| crystal | space group | theory | result |
|---|---|---|---|
| barium manganese vanadium fluoride (BaMnVF₇) | C2/c | r2SCAN+U | per-atom electron population of the occupied Ba(5p) states 6.0; normalized first moment of the occupied Ba 5p projected density of states about the VBM -11.20 eV; per-atom electron population of the occupied Mn(3d) states 5.1; normalized first moment of the occupied Mn 3d projected density of states about the VBM -1.93 eV; per-atom electron population of the occupied V(3d) states 2.9; normalized first moment of the occupied V 3d projected density of states about the VBM -2.44 eV |
| Mg₅IrPt₄ intermetallic | P4/mmm | DFT (r2SCAN) | atomic volume 15.3 Å3/atom |